Computed values

At the PBEsol level, randomly placed Nb atoms on Cu sites in Cu (space group Fm-3m) (5.8 per 100 lattice sites) shows an RMS atomic displacement from lattice sites of 0.08 Å and a largest eigenvalue of the strain tensor relative to the volume-matched perfect crystal, in any cell, accurate to within 2 points of 0.5 %.
At the PBEsol level, randomly distributed Mo_Al substitutional defects in cubic Al (space group Fm-3m, #225) (N_defects/N_sites = 12.0/100) shows an RMS atomic displacement from lattice sites of 0.12 Å and a largest eigenvalue of the strain tensor relative to the volume-matched perfect crystal, in any cell, accurate to within 2 points of 0.8 %.
At the PBEsol level, randomly placed In atoms on Si sites in TiSi2 (space group Fddd) (2.9 per 100 lattice sites, or 4% of the Si sites) shows an RMS atomic displacement from lattice sites of 0.06 Å and a largest eigenvalue of the strain tensor relative to the volume-matched perfect crystal, in any cell, accurate to within 2 points of 0.1 %.